1. AuSnSe (P213): DFT-r2SCAN net spin moment 0.00 μB per atom
2. ZnAs2O3Cl2 (Pnma, no. 62): DFT-HSE06 calculated band-gap energy 5.38 eV
3. Na4Au3 (I-43d, no. 220): r2SCAN+rVV10 crystal density 7.01 g/cc, formation energy ΔEcp relative to the most competing phases 116 meV atom⁻¹, cohesive energy 2.45 eV/atom, DOS(EF) 0.37 per eV per atom
4. Tl2NiPtO6 (R3, no. 146): r2SCAN+U maximum local moment m_max 1.68 Bohr magnetons, magnetization 0.00 T, E(lowest non-FM order) − E(FM) -6 meV per magnetic atom
5. sulvanite (Cu3VS4): DFT-r2SCAN static εr 7.2
6. Na2CaO (P4/nmm, no. 129): DFT-r2SCAN volume 24.0 Å³ per atom
7. BaMgIn3 (I-4m2, no. 119): r2SCAN+rVV10, from the optical spectrum free-carrier plasma frequency ωp 3.93 eV
8. BaLaBi (I4/mmm): r2SCAN+rVV10 (remark: the magnetic order is undecided) net spin moment 0.28 μB per atom
9. sodium azide (I4/mcm, no. 140): DFT-r2SCAN static εr 8.0; vs experimental value: NaN3 (R-3m): static permittivity 6.4
10. W2ReB12 (Cmcm): DFT-r2SCAN formation energy -0.24 eV/atom
11. CdZnS2 (P-4m2): DFT-HSE06 calculated band-gap energy 2.54 eV
12. CsAlSiS4 (C2, no. 5): r2SCAN+rVV10 crystal density 2.27 g/cc, cohesive energy 4.30 eV/atom